| Crystal | Space group | Case | Functional | Remark | Result | observed |
|---|---|---|---|---|---|---|
| chromium vanadium oxide (Cr2VO5) | C2/c | - | r2SCAN+U | - | density 4.97 g cm⁻³; signed distance to the hull of all other phases (positive above) 29 meV atom⁻¹ | - |
| titanium nitride (Ti3N) | P6_322 | - | the RPA on formation and cohesion (on r2SCAN's orbitals) | from hcp Ti | ACFDT-RPA formation energy -0.97 eV/atom | - |
| YGa3N4 | Pmn21 | - | r²SCAN | - | density 5.78 g cm⁻³; signed distance to the hull of all other phases (positive above) 140 meV atom⁻¹; E_coh 4.81 eV/atom | - |
| magnesium zinc phosphide (Mg2ZnP2) | P3m1 | - | LAK | - | density 3.16 g cm⁻³; signed distance to the hull of all other phases (positive above) 41 meV atom⁻¹ | - |
| Sc-Mn-Co compound Sc2MnCo3 | P6_3/mmc | - | r2SCAN+rVV10 | - | maximum atomic magnetic moment μ_max 3.11 Bohr magnetons; saturation magnetization 0.87 T; abs((N_↑ − N_↓)/(N_↑ + N_↓)) at E_F 40 %; energy of the lowest non-ferromagnetic order relative to the ferromagnetic state 40 meV per magnetic atom | - |
| MnInO(AsO4) | C2/c | - | r²SCAN | - | magnetization M 0.00 μB per atom | - |
| beryllium diboride | F-43m | - | r²SCAN | - | density 2.55 g cm⁻³; E_coh 5.40 eV/atom | BeB2 (hexagonal, P6/mmm): density 2.42 g/cm³ (theoretical density) |
| ruthenium palladium antimonide (Ru2Pd3Sb5) | P6_3/mmc | non-spin-polarized | r2SCAN+rVV10 | - | mean atomic volume 19.7 Å³ per atom | - |